Formula & Space group & Case & Method & Remark & Computed band gap [eV] \\
\hline
monoclinic Ge2 S1 Te1 & No. 6 & - & GGA-PBEsol & doubtful: the gap is so narrow that the bands may be crossed or inverted & 0.0 \\
orthorhombic Ag1 Cu2 Na1 S6 Zr2 & No. 38 & superlattice with a 1 + 1 repeat & DD-PBE0 & - & 1.1 \\
monoclinic Al1 Ga1 Ni2 Sn1 & No. 10 & superlattice with a 1 + 1 repeat & HSE & - & 0.0 \\
orthorhombic Pt3 Rb2 S2 Se2 & No. 65 & superlattice with a 2 + 2 repeat & GGA-PBEsol & - & 1.1 \\
Hg1 Se2 Sn1 & - & freestanding sheet & r²SCAN+rVV10 & - & 0.5 \\
tetragonal B1 Cr1 Mo1 & No. 127 & superlattice with a 1 + 1 repeat & DFT-LDA & - & 0.0 \\
trigonal K6 O1 S1 Se1 & No. 156 & superlattice with a 1 + 1 repeat & CAM-B3LYP & - & 5.7 \\
tetragonal Ca1 Co2 Ge1 Si1 & No. 107 & - & PBEsol+DMFT & - & 0.0 \\
antiperovskite Ti$_{3}$InN & - & - & GGA-PBEsol & - & 0.0 \\
SrNiCuAu & Pc & 2 + 2 superlattice & GGA-PBEsol & - & 0.0 \\
orthorhombic Cu5 Mo2 Rh1 & No. 38 & - & vdW-DF & - & 0.0 \\
CoNi3Se2S2 & P-42m & 2 + 2 superlattice & HSE & doubtful & 0.0 \\
Mg2Pd3Au3 & Pmm2 & 1 + 1 superlattice & HSE & - & 0.0 \\
tetragonal As1 B1 Ge1 Si1 & No. 81 & superlattice with a 2 + 2 repeat & HSE & - & 0.6 \\
rhombohedral As2 Cu2 Ge1 S2 Si1 & No. 160 & superlattice with a 1 + 1 repeat & HSE & - & 0.8 \\
orthorhombic Co2 Ta2 Ti1 Zr1 & No. 65 & superlattice with a 1 + 1 repeat & PBEsol+DMFT & - & 0.0 \\
rhombohedral Mg1 Zr2 & No. 166 & - & HSE & - & 0.0 \\
monoclinic Ca1 Mg1 N3 Ta1 & No. 5 & - & HSE & - & 2.5 \\
rhombohedral N4 Nb1 Sc2 Ta1 & No. 160 & superlattice with a 2 + 2 repeat & HSE & - & 0.4 \\
tetragonal Ca1 In2 Mg4 O2 Sr1 & No. 123 & superlattice with a 1 + 1 repeat & OFR2 & - & 0.0 \\
tetragonal Ca1 O6 Sr1 Ti2 & No. 123 & superlattice with a 1 + 1 repeat & DD-r²SCANH & - & 3.6 \\
monoclinic Mo2 P1 Si1 & No. 14 & superlattice with a 2 + 2 repeat & HSE & - & 0.0 \\
orthorhombic Al4 Os1 Ru1 & No. 26 & superlattice with a 1 + 1 repeat & HSE & - & 0.0 \\
Tl2Al2P2SbAs & Pm & 2 + 2 superlattice & GGA-PBEsol & - & 0.0 \\